Computed values

r2SCAN gives the (110) surface of Sc5Ru4Rh in P4/mmm (6.7 Å film) a work function of 4.2 eV.
rVV10 predicts that a 2D form of Nb₃VTe₈ in R-3m, No. 166 (layer count 2) (remark: not the ground state) has a work function of 4.8 eV.
LDA gives the ZrRuCoGa (110) surface in F-43m, No. 216 (4.3-Å-thick slab) a work function of 4.3 eV.
PBEsol predicts that the CaNiSb₂ (100) surface in P4/nmm, No. 129 (8.6-Å-thick slab) has a work function of 3.9 eV.
LDA predicts that the ZrIr (001) surface in Cmcm, No. 63 (8.6-Å-thick slab) has a work function of 4.4 eV.
HSE06 predicts that the Fe₃Si₄ (010) surface in C2/m, No. 12 (7.2-Å-thick slab) has a work function of 4.5 eV.
GAM predicts that the Mg₂PdGa₃ (10-10) surface in P6₃/mmc, No. 194 (13.6-Å-thick slab) has a work function of 3.7 eV.
BEEF-vdW gives the (10-10) surface of Ca3PdIn3Sn2 in P-62m (13.1 Å film) a work function of 3.6 eV.
r2SCAN predicts that the SrPt₄Ga₂ (001) surface in P4₂/mnm, No. 136 (6.0-Å-thick slab) has a work function of 4.2 eV.
PBEsol gives the Nb₃Al₂C (001) surface in P4₁32, No. 213 (3.5-Å-thick slab) (remark: doubtful) a work function of 4.0 eV.
HSE03 gives the Mg₃Pd₃Ga₂ (001) surface in Cmcm, No. 63 (13.1-Å-thick slab) a work function of 4.3 eV.
HSE06 gives the (110) surface of Co2Pt2Cu in Imm2 (8.5 Å film) (remark: doubtful: the run may have ended in a false, metastable or unconverged electronic or spin state) a work function of 4.9 eV.
PBEsol gives the PdAgSn₂ (11-20) surface in P-3m1, No. 164 (10.4-Å-thick slab) a work function of 4.5 eV.
r2SCAN predicts that the Cu₅Sb (010) surface in C2/m, No. 12 (7.5-Å-thick slab) has a work function of 4.4 eV.
r2SCAN predicts that the In₆GaBi₂ (001) surface in C2/m, No. 12 (7.9-Å-thick slab) has a work function of 3.8 eV.
PBEsol gives a (100) film of Ir3Co (about 8 Å thick, with Fe for the outermost Co) a work function of 5.4 eV.